InAlP2 (P-4m2) with Cd on 6.25% of the In sites (6.8×10²⁰ cm⁻³), ordered alloy, periodic array of neutral dopants, at the undoped r2SCAN lattice, no spin-orbit coupling
functional: TASK on r2SCAN geometries
remark: not checked against measurements
VBM energy of the doped crystal relative to the pristine VBM, after alignment at the host cores: 0.097 eV
Bloch character retained by the valence band edge: 95 %
percentage contribution of cadmium to the valence band maximum (VBM): 3.3 %
conduction-band shift ΔE$_{c}$ relative to the undoped crystal, aligned at the host cores: 0.062 eV
spectral weight retained by the conduction band edge: 99 %
percentage contribution of cadmium to the conduction band minimum (CBM): 1.3 %

tetragonal ordered In$_{0.5}$Al$_{0.5}$P (P-4m2), As-for-Al substitution, chemical potentials referenced to the elemental phases
functional: r2SCAN with HSE06 band edges
remark: not checked against measurements
formation energy with the Fermi level at midgap: 3.15 eV
preferred defect charge q with the electron chemical potential at mid-gap: 0.00 e

a Ge vacancy near the interface of SiO2 on Si0.75Ge0.25(110) strained to Si, 8.7 Å into the Si0.75Ge0.25 from interface 1, at a site bonded to 2 Ge + 2 Si
functional: HSE06
remark: one site in one model; this method missed its lab check
ε(0/-1) − E$_{VBM}$, Si$_{0.75}$Ge$_{0.25}$: 0.49 eV
distance below the Si$_{0.75}$Ge$_{0.25}$ CBM of the Fermi level at which charge states 0 and -1 have equal formation energy: 0.41 eV
Fermi level above the amorphous SiO$_{2}$ VBM at which charge states 0 and -1 have equal formation energy: 4.32 eV
conduction band minimum of amorphous SiO$_{2}$ minus the (0/-1) charge transition level: 3.16 eV
ε(-1/-2) − E$_{VBM}$, Si$_{0.75}$Ge$_{0.25}$: 0.84 eV
distance below the Si$_{0.75}$Ge$_{0.25}$ CBM of the Fermi level at which charge states -1 and -2 have equal formation energy: 0.06 eV

the aqueous cleavage of the Si-B bond of SiH2(OH)-BH3⁻ (a cluster model of boron-doped silicon) by F⁻ with NH4⁺, 3 further explicit waters, etchant at 1 mol/L, its parts already together, direct path with no adduct
functional: ωB97M-V/SMD//B3LYP-D4
remark: this method missed its lab check
ΔE‡_elec(gas) contribution to ΔG‡ (25 °C): -57.4 kJ mol⁻¹
implicit-solvent correction to the activation free energy at 25 °C: 132.0 kJ mol⁻¹
zero-point energy contribution to the Gibbs free energy of activation at 25 °C: -1.2 kJ mol⁻¹
ΔH‡_thermal (25 °C, excl. ZPE): -2.6 kJ mol⁻¹
entropic barrier −TΔS‡ at 25 °C: 54.9 kJ mol⁻¹

amorphous In-Ga-Zn oxide (In:Ga:Zn = 2:1:1), O atom (bonded to 1 In, 2 Ga and 1 Zn at 1.85 to 2.29 Å), defect-free, quenched sample 8
functional: HSE06 on r2SCAN geometries
remark: such values missed their lab check; a learned potential made the glass
¹⁷O C_Q: -3.18 MHz

undercoordinated Si atom with one dangling bond and one bond each to Ge, O and Si in the vicinity of the interface of SiO$_{2}$ with strained Si$_{0.5}$Ge$_{0.5}$(001) lattice-matched to Si, 0.7 Å into the Si0.5Ge0.5 from interface 2, total charge 0, reaction: Si-H + H′2 → Si-H′ + HH′
functional: r2SCAN
remark: one path at one site in one model; the products have a lower arrangement; the same calculation in HSE06 missed its lab check
final-state energy E$_{FS}$ measured from the neutral passivated site and gas-phase H$_{2}$ at infinite separation: 0.85 eV

bare (1-102) surface of α-Al$_{2}$O$_{3}$, etch step PF3(g) → F (on 1 Al) + PF2 (on 2 Al and 1 O) (PF3 breaking its P-F bond), A$_{cell}$ = 1.22 nm²
functional: HSE06-D3(BJ)//r2SCAN+rVV10
remark: the saddle covers only a later part of the step
calculated E$_{g}$ of the thin slab at the TS, surface states included: 5.76 eV

GaN, Fe-for-Ga substitution paired with a missing N atom, total spin moment of 5 μB in the +3 charge state and 4 μB in the +2 charge state, with a metastable structure in the +3 charge state
functional: r2SCAN
remark: one charge would lose its carrier to a band; from an extrapolated curve; such values missed their lab check
ΔE$_{rel}$ at q = +3, initial geometry q = +2: 0.41 eV
mean number of phonons emitted (Huang–Rhys factor) on relaxing in charge state +3 from the charge +2 geometry: 15

amorphous Ni$_{50}$Zr$_{50}$ with one Zr atom replaced by Mg, sample mean, one value per site
functional: RPBE on r2SCAN geometries
remark: the same calculation in r2SCAN missed its lab check; a learned potential made the glass; only 2 sites gave a value; sites were chosen for an easy hop of the host's atom
excess activation energy of vacancy-mediated hopping over Zr's own (hop barrier difference less vacancy binding): 0.02 eV

InP, Na-for-In substitution, charge state -1, total spin 1/2, approximate point group C3v
functional: r2SCAN on HSE06 geometries
net spin magnetization summed over all In sites: 0.00 electrons
net spin magnetization summed over all Na sites: 0.05 electrons
net spin magnetization summed over all P sites: 0.95 electrons

a-In-Ga-O (cation ratio In:Ga = 1:1), O atom (bonded to 1 In and 2 Ga; 2.84 Å from the defect) at an O vacancy holding one H (charge -1; as H on metal; the missing O was bonded to 1 In and 2 Ga; nearest metals Ga at 2.0 Å, Ga at 2.2 Å, In at 2.3 Å, In at 2.8 Å and In at 3.5 Å)
functional: r2SCAN
remark: not checked against measurements; a learned potential made the glass; metals trap two of the electrons, and in HSE06 such forms are almost never as stable as charge +1; includes a lasting rearrangement of the glass; without the cell's charged background, about 0.2 eV higher per unit of positive charge; with the core hole its sign may differ
O 1s binding energy shift in the initial-state approximation, relative to the O mean in the pristine film: 0.26 eV
ΔE$_{B}$(O 1s, initial state) with respect to the same site in the defect-free cell: -0.03 eV

trigonal V$_{2}$N (P-31m), O interstitial, P_H$_{2}$O = P_H$_{2}$ = 1 bar, solid solution only, compounds not considered
functional: r2SCAN+rVV10 on rescaled r2SCAN geometries
remark: not checked against measurements; beyond the dilute limit, so only a formal value
log₁₀ c$_{eq}$ (dissolved O atoms per host atom, T = 100 °C): 0.1
log₁₀ c$_{eq}$ (dissolved O atoms per host atom, T = 400 °C): -1.0
log₁₀ c$_{eq}$ (dissolved O atoms per host atom, T = 800 °C): -1.4

Al3Sc (Pm-3m), L12 structure, in compression along [111], other stresses relaxed
functional: r2SCAN
interatomic distance of the Al-Al neighbours stretched most by the load at 10% strain in compression: 2.958 angstrom
interatomic distance of the Al-Al neighbours stretched most by the load at 12% strain in compression: 2.979 angstrom

adsorbate-free Mo (110) facet, F atom (bonded to Ti) of intact adsorbed TiF4, adsorption density 0.89 nm⁻²
functional: r2SCAN on r2SCAN+rVV10 geometries
Q$_{Bader}$ of F (ground state): -0.64 e
q$_{Bader}$(F) with the core hole (hole charge included): 0.02 e
extra electrons in the adsorbate's Bader volumes with the core hole relative to the ground state (overestimate of charge transfer): 0.69

low-density a-SiO$_{2}$ with one extra Ni atom, charge state 0, averaged over the lowest-energy site in each cell
functional: r2SCAN
remark: this method missed its lab check; the glass is a bond-switching model
shortest interatomic distance from Ni: 1.75 angstrom

Si dangling bond (backed by three C) with added OH near the interface of nitrided SiO2 on the polar faces of 4H-SiC, nitrided SiO$_{2}$/4H-SiC interface 1 (Si face, (0001)), 0.7 Å into the 4H-SiC
functional: r2SCAN
remark: one site in one model; the site was built around H, so may be tight; a lower structure may be missing; its depth differs with its charge; not checked against measurements
passivation reaction energy (negative if exothermic) exchanging atoms with O2 molecules and H2 molecules (Fermi level at mid-gap of 4H-SiC): -5.02 eV
reaction energy for defect + H$_{2}$O → passivated defect + 1/2 H$_{2}$ (negative if exothermic), Fermi level at midgap of 4H-SiC: -2.54 eV

aqueous-phase reaction between Si(CH$_{3}$)$_{2}$(OSiH$_{3}$)(CH$_{2}$CH$_{3}$) and HF forming SiF(CH$_{3}$)$_{2}$(CH$_{2}$CH$_{3}$) and SiH$_{3}$(OH), 1 M in pure H2O, no dissociation, no explicit solvent waters
functional: ωB97M-V/C-PCM//B3LYP-D4
remark: checked against only a few measurements
free energy of reaction ΔG$_{r}$ (T = 25 °C): -32.2 kJ mol⁻¹

rhombohedral LaAlO$_{3}$, Ca-for-La substitution paired with a H interstitial, energetically preferred configuration in each charge state
functional: HSE06
remark: rough, as the host's stress is far from linear; the supercell may bias an open shell's anisotropy; it may have changed its form; not checked against measurements
E$_{form}$(ε = +1%) − E$_{form}$(ε = 0), uniaxial σ ∥ [100], q = +1, E$_{F}$ = E$_{V}$, lowest-energy orientation: 14 meV

P-site-doped GaP (F-43m) with 7.7×10²⁰ Si atoms per cm³ (3.12% of that sublattice), neutral dopants on a regular lattice, r2SCAN cell of the dopant-free crystal, SOC off
functional: r2SCAN
remark: not checked against measurements
Fermi level depth below the valence band maximum (undoped host, rigid-band approximation, same hole concentration): 0.216 eV
D(E$_{F}$) for rigid bands of the pure host at matched hole density: 5.5e+21 per eV per cm³

the aqueous oxidation of the Si-Si bond of Si(SiH3)3-SiH3 (a cluster model of silicon) by H2O2 with NH3, 3 further explicit waters, etchant at 1 mol/L, its parts already together, multistep oxidation
functional: ωB97M-V/SMD//B3LYP-D4
remark: this method missed its lab check
Gibbs energy of activation at 25 °C taken as the largest increase from the reactants or any preceding minimum: 76.2 kJ mol⁻¹
log10(k$_{Eyring}$/s⁻¹) per bond at 25 °C with 1 mol/L pre-associated etchant: -0.6

protonolysis reaction RhCl3 + CH3CH(CH3)OH → Rh(CH3CH(CH3)O)Cl2 + HCl in the gas phase
functional: ωB97X-D3(BJ)
separation between the H and O atoms of the second reactant's reacting bond: 0.96 angstrom
BO_Mayer(H–O) of the reacting bond in reactant 2: 0.98

clean Ge(100)-p(2×2) with buckled dimers, surface Ge atom (bonded to 3 Ge, and to Ta of the adsorbate; 0.2 Å below the adsorbate-free surface's top heavy atom) beside the adsorbed product of the step Ta(NMe2)5 → Ta(NMe2)4* + NMe2*, adsorption density 0.78 nm⁻²
functional: r2SCAN on r2SCAN+rVV10 geometries
remark: the product may have lower forms
Q$_{Bader}$ of Ge (ground state): -0.19 e
q$_{Bader}$(Ge) with the core hole (hole charge included): -0.47 e

Ru(0001) surface with a monolayer of hydrogen adsorbed at fcc hollow sites, Hf atom (in C12H33HfN4, which has no bond to the surface; bonded to 4 N) of reacted Hf(NEtMe)4 (turned into C12H33HfN4 (with H from the slab, with no bond to the surface)), adsorption density 0.63 nm⁻²
functional: PBEsol ΔSCF on r2SCAN+rVV10 geometries
remark: not checked against measurements; other products may be lower; a charge-transfer final state, so the main line may lie higher; less sure for a transition metal in a compound
core-level Hf 4f7/2 binding-energy shift (relative to Hf bonded to 4 N in gaseous Hf(NEtMe)4, after adding the adsorbate-free surface's work function): 1.08 eV

a-HfO$_{2}$ with an areal fluorine density of 6.7×10¹⁴ cm⁻², ligand transfer F* + SiHCl(CH3)2 → Cl* + SiHF(CH3)2, which hands Cl to a top Hf atom (originally bonded to 5 F and 1 O), 1.19 nm² slab cell
functional: RPBE//r2SCAN+rVV10
remark: r2SCAN+rVV10 missed its lab check on barriers; a higher saddle may lie on the way; a more strongly bound state lies off this path; one patch of a glass that a learned potential made; the barrier may be largely the molecule's release from another site; the surface is metastable, as it has a lower form
overall barrier including desorption (largest rise from any state to a later one): 0.87 eV

threefold-coordinated Si atom bonded to two Ge and one Si close to the interface between a HfO$_{2}$/SiO$_{2}$ bilayer and Si$_{0.75}$Ge$_{0.25}$(001) epitaxially strained to Si, 0.6 Å into the Si0.75Ge0.25 from interface 4, the lower (001) face of Si0.75Ge0.25 against SiO2, total charge 0, reaction: Si• + HCl → Si-Cl + H
functional: HISS
remark: one path at one site in one model; not checked against measurements
reaction energy for infinitely separated reactants and products: 1.40 eV

fluorinated m-HfO$_{2}$(-111) with 18.3 F/nm², reaction Hf(C2H5)2* + F* + Zn(C2H5)2(g) → Hf(C2H5)3* + ZnF(C2H5)(g) at a top Hf atom (originally bonded to 6 F; already out on the surface, 6.3 Å from its lattice site), restructured surface, 1.31 nm² supercell
functional: r2SCAN+rVV10
remark: not checked against measurements; the surface has many rebuilt forms, and lower ones may exist; the surface is metastable, as it has a lower form
reaction energy of the ligand's uptake: 1.29 eV

aqueous-phase ligand exchange between [Ge(OH)$_{4}$] and C$_{9}$H$_{7}$NO yielding [Ge(C$_{9}$H$_{6}$NO)(OH)$_{3}$] + H$_{2}$O, ligand, in any protonation state: 8-hydroxyquinolinate
functional: LC-ωPBE-D3(BJ)/SMD//B3LYP-D4 with no outer waters
remark: not checked against measurements, and ωB97M-V/SMD's mean absolute error on binding constants is 9.3 log units
decadic logarithm of K$_{eq}$ at 25 °C: 1.7

Zr monomer on Ti(0001)
functional: transition-state theory on RPBE with PBEsol's prefactor
remark: the same calculation in r2SCAN+rVV10 missed its lab check on barriers; only a scale, as the barrier is under 3 kT
single-path hopping rate in the most favourable direction at 100 °C: 5e+10 s⁻¹
single-path hopping rate in the most favourable direction at 250 °C: 1.1e+11 s⁻¹
single-path hopping rate in the most favourable direction at 400 °C: 1.6e+11 s⁻¹

cubic W (Im-3m), W-site Mn at an edge dislocation with b ∥ ⟨100⟩, ⟨100⟩(011) slip system, dislocation line along ⟨011⟩, one defect every 8.9 Å along the dislocation
functional: r2SCAN on PBEsol geometries
remark: this method missed its lab check
segregation energy to the dislocation, sign chosen so that positive means attraction: 1.46 eV

5-fold site of α-AlF$_{3}$(01-12), reaction Al(tfac)2* + F* → Al vacancy + AlF(tfac)2(g) (tfac = trifluoroacetylacetonate) at a top Al atom (originally bonded to 5 F), 1.92 nm² slab cell
functional: HSE06-D3(BJ)//r2SCAN+rVV10
remark: not checked against measurements; a state may be metastable
etch product desorption energy: 4.54 eV

zinc-blende ZnS, Ge-for-Zn substitution, charge +2, atom: Ge with 4 S at 2.26 Å, part of the defect
functional: PBEsol ΔSCF on r2SCAN geometries
remark: such values missed their lab check; less sure, as charge may have moved towards the hole
Ge 2p core-level binding energy shift relative to substitutional Ge on the Zn site in charge state 0: 2.21 eV

Ti at the coincidence interface of Rh(111) with Ti(0001), areal solute density 1/1.00 nm⁻², commensurate 16:13 surface cells, θ = 13.9°, ε(Ti) = 1.6%, 1.6%
functional: r2SCAN
remark: this method missed its lab check; an idealized interface, with no sites tried inside the Ti; the conductor would break within itself first
change in ideal work of separation per segregant atom, Rice-Wang thermodynamic model, segregant on the Rh fracture surface (negative if embrittling): -0.50 eV
areal change in interface separation energy caused by the solute, solute left on the Rh surface: -0.08 J m⁻²